DFT results

At the SG4 level, a neutral Ni vacancy (next to 8 Al, 4 Ni and 2 Ru) in intermetallic Ti2Ru3Ni2Al3 (No. 99) (40-site supercell) shows a mean density of states in a window of roughly ±0.4 eV centred on E_F of 0.451 states/eV per atom.
At the PBEsol+DMFT level, the (11-20) surface of WCo (R-3m) (5.4 Å film) shows a largest screened d-shell local moment in the paramagnetic phase of 0.517 μB, a largest instantaneous d-shell moment m_inst of 1.546 μB and a mass enhancement factor of 1.697.
According to mBEEF, the (100) facet of rubidium potassium niobium oxide RbK2NbO4 (No. 121) (14.8 Å thick layer) has an E_vac − E_CBM of 2.06 eV.
According to r2SCAN+D3(BJ)-ATM, a substitutional Hg impurity at the Al site (site 2 of 4) in gallium aluminum phosphide GaAl7P8 (No. 111) (1-in-14 replacement) has a substitutional energy of 2.68 eV.